First-principles data

| compound | symmetry | system | functional | result |
|---|---|---|---|---|
| Ge₇Sn | Cm | - | GFN1-xTB (tight binding) | average DOS within approximately ±0.2 eV of the Fermi level 0.024 states/eV per atom |
| alpha-Si₃N₄ | P31c | -1.5% biaxial strain in the (0001) plane | GFN1-xTB (tight binding) | E_strain 5.688 meV atom⁻¹; avg. in-plane stress (+ = tension) -5.343 GPa |
| RuNiBi₂ | P3̄m1 | - | vdW-DF-C09 | volume 20.2 Å^3/atom |
| Cd₂SSe | P4̄m2 | - | GGA-PBEsol | ΘD (elastic) 198.8 K |
| Pt3Cd3Ga2 | Pmm2 | - | r²SCAN | average DOS within approximately ±0.2 eV of the Fermi level 0.298 states/eV per atom |
| InGaPSb | Pmm2 | +2.4% biaxial strain in the (100) plane, other dimensions held | SevenNet-l3i5+D3(BJ) (machine-learned potential) | lowest zone-centre optic mode frequency (negative when imaginary) 71.70 cm-1 |
| Mg₂CdZnO₄ | P4mm | -0.8% uniaxial strain along [110] | GGA-PBEsol | volume 10.6 Å^3/atom |
| Cd₃ZnSe₄ | Pm | +0.8% uniaxial strain along [100] | HSE06@PBE | calculated band-gap energy 1.47 eV |